Simulation summary

## K2SbAs [P21/c]
HSE results
computed minimum vertical gap between the valence and conduction bands: 1.28 eV